r²SCAN run on intermetallic NaCu5Cd2Ga4 [P4/mbm] finished: calculated density = 7.48 g/cc, ΔE vs. competing phases = 88 meV per atom, E_coh = 2.88 eV atom⁻¹, DOS(EF) = 0.18 per eV per atom
r²SCAN run on mercury scandium hafnium nitride (Hg3ScHf5N5) [P3m1] finished: calculated density = 13.27 g/cc, ΔE vs. competing phases = 35 meV per atom, E_coh = 5.83 eV atom⁻¹, DOS(EF) = 0.25 per eV per atom
r²SCAN run on KSn2I4Br [P21/c] finished: K0 = 10 GPa
r²SCAN run on yttrium orthoaluminate (YAlO3) [R-3c] finished: calculated direct gap Eg^dir = 5.72 eV
r2SCAN+rVV10 run on bismuth tin niobium sulfide (BiSnNb2S4) [P21/c], (100) surface finished: surface energy σ = 0.21 J m-2
r2SCAN+rVV10 run on Rb3MgScHfO6 [P-6c2] finished: E_form = -2.83 eV atom⁻¹
r²SCAN run on ScH2Br [P-6m2] finished: atomic volume = 13.6 Å3/atom
r²SCAN run on ordered BeSn0.5Si0.5As2 [Pc] finished: calculated density = 4.68 g/cc, E_coh = 3.61 eV atom⁻¹
r2SCAN+rVV10 run on thorium rhodium arsenide (ThRh2As) [P21/c] finished: shear modulus G = 35 GPa, Young modulus = 96 GPa
revTPSS run on actinium boride (AcB6) [Pm-3m], hydrogen interstitial (H_{i}) (remark: in a cell of 14 atoms) finished: single-atom hydrogen binding energy in the host = -1.57 eV, excess volume of the cell with one added H atom over the pristine cell = 3.4 Å3
r2SCAN, against HSE06's band edges run on Ga3As2P [Cmc21], interstitial H finished: donor ionization energy = 0.87 eV, acceptor ionisation energy (EA − EV) = 0.79 eV, deepest defect energy level (above the VBM or below the CBM, whichever is closer) = 0.79 eV, formation energy of interstitial H⁺ with the Fermi level at the valence band maximum = 1.44 eV
r2SCAN+rVV10 run on CsTh2I5 [Pbcm] finished: atomic volume = 40.5 Å3/atom
r2SCAN+rVV10 run on AcCuTe2 [R-3m] finished: E_form = -0.92 eV atom⁻¹
r2SCAN+U ΔSCF, scaled to measurement run on Y2Be2SiO7 [P-421m] finished: estimated lowest 4f→5d absorption energy of Ce³⁺ = 3.33 eV
r²SCAN run on (110)-oriented YMg5Zn14O(OH)20F19 surface [P1] finished: surface energy σ = 0.69 J m-2
optB86b-vdW run on In(HF)(HF2)F2 [P-1] finished: calculated direct gap Eg^dir = 5.08 eV